Calculated properties

We ran r²SCAN, with independent particles on tetragonal Ca3Ni2O6 in I4/mmm, tetragonal and found that its extinction coefficient k of the film at 365 nm is 0.69 and its real part of the film's complex refractive index at 365 nm is 1.81.

When monoclinic Mg2CdSe3 in Cc, monoclinic is calculated with a fit to the RPA's screening (on r²SCAN's bands), the range-separation parameter μ is 1.15 Å⁻¹.

When orthorhombic VO in Pmmn, orthorhombic is calculated with Slack's formula on r²SCAN+U's elastic constants, the Slack-model lattice thermal conductivity κL at room temperature is 35.6 W/mK.

When tetragonal Y2RuGa4Si2 in I4/mmm, tetragonal is calculated with DFT-r2SCAN, the total magnetic moment per atom is 0.00 μB/atom.

We ran DFT-HSE06 on Ho2TeSe2 in Fddd (remark: 4f moments left out) and found that its total magnetic moment per atom is 0.00 μB/atom.

We ran a thermal average over PBEsol's bands (fitted to HSE06's) on Rb2O2 in Immm and found that its HSE06 conductivity effective mass of electrons is 0.691 mₑ.

We ran DD-r²SCANH on triclinic Ti2ON2 in P1, triclinic and found that its computed band gap is 1.98 eV.

We ran a thermal average over PBEsol's bands (fitted to HSE06's) on InAl3N4 in Cm and found that its HSE06 conductivity effective mass of electrons is 0.272 mₑ.

When 2H-Ag is calculated with phonons alone in r²SCAN, at 300 K, the electron mean free path at room temperature is 45.1 nm and the r2SCAN electron-phonon resistivity at room temperature, SOC-corrected where applicable is 1.95 uOhm cm.

We ran r²SCAN+rVV10, averaged at 300 K on orthorhombic V2MoO8 in Cmm2, orthorhombic and found that its average effective mass of holes is 2.10 mₑ.

When tetragonal Ba2Fe2O5 in P4/mmm, tetragonal is calculated with r²SCAN+U, the compression modulus is 126 GPa.

When MgGa2SiN4 in Pmn21 is calculated with HISS, the computed HISS band gap is 5.35 eV and the computed HISS minimum direct gap minus fundamental gap is 0.08 eV.

We ran r²SCAN+rVV10 on K2BaBi3O9 in P-3m1 and found that its atomic volume is 15.1 Å³/atom.

We ran r²SCAN, harmonic on orthorhombic KVO3 in Pbcm, orthorhombic and found that its minimum optical phonon frequency at q = 0 (r2SCAN, imaginary given as negative) is 42 cm-1, its highest q = 0 phonon frequency from the analytic part of the r2SCAN dynamical matrix is 1001 cm-1, its r2SCAN minimum phonon frequency ω_min over cell-doubling modes (< 0 if imaginary) is 22 cm-1, its frequency of the leading phonon instability in r²SCAN (negative, 0 if no mode is unstable) is 0 cm-1, its highest r2SCAN phonon frequency is 1018 cm-1 and its centre of gravity of the r²SCAN vibrational density of states is 354 cm-1.

When trigonal AlSnO3 in P-31m, trigonal is calculated with DFT-r2SCAN, the G is 50 GPa and the modulus of elasticity is 131 GPa.

We ran DFT-r2SCAN on orthorhombic Gd2Ni2Al in Immm, orthorhombic and found that its E_form is -0.46 eV atom⁻¹.

We ran DFT-r2SCAN on orthorhombic Ti2S in Pnnm, orthorhombic and found that its current spin polarization P (majority minus minority) is 0.00 %, its smallest unscreened plasma frequency for any polarisation direction is 1.86 eV, its ħω_p (largest principal component) is 2.66 eV, its resistivity–MFP product is 23.0 10⁻¹⁶ Ω m², its product of bulk resistivity and mean free path along the most favourable axis is 15.4 10⁻¹⁶ Ω m² and its resistivity scaling figure of merit ρ0 × λ (worst axis) is 31.8 10⁻¹⁶ Ω m².

We ran DFT-r2SCAN on rhombohedral Lu2Co3Al in R-3m, rhombohedral (ISPIN = 1) and found that its atomic volume is 14.9 Å³/atom.

We ran Boltzmann equation in the hybrid HSE06 on orthorhombic GdMnO3 (temperature: 300) (remark: without scattering by spins) and found that its average lattice thermal conductivity at room temperature from the Boltzmann transport equation (HSE06) is 5.42 W/mK, its lattice thermal conductivity along the least conductive direction at room temperature (BTE, HSE06) is 4.36 W/mK and its κph anisotropy ratio (max/min, 300 K, HSE06-BTE) is 1.58.

We ran DFT-r2SCAN on the (210) surface of ThCu2As2 in Pnma and found that its surface energy is 1.03 J/m2.

When the (101) surface of HoFe6Ga6 in Immm is calculated with DFT-r2SCAN, the surface energy is 1.68 J/m2.

When Cd2Zn2TeSe3 in C2 is calculated with r²SCANh, the total magnetic moment per atom is 0.00 μB/atom.

When hexagonal ZrMn6Ga2Sn4 in P6/mmm, hexagonal is calculated with DFT-r2SCAN, the compression modulus is 83 GPa.

We ran DFT-r2SCAN on tetragonal La2InGe2 in P4/mbm, tetragonal and found that its Allen-Dynes logarithmic average frequency ωln calculated with the r2SCAN functional is 10.8 meV, its intrinsic London penetration depth calculated with r²SCAN is 77 nm, its clean-limit coherence length (r2SCAN) is 425 nm, its Fermi-surface variation of the superconducting energy gap Δ calculated with r2SCAN is 61 % and its r2SCAN-calculated λ × mean-squared phonon energy is 89 meV².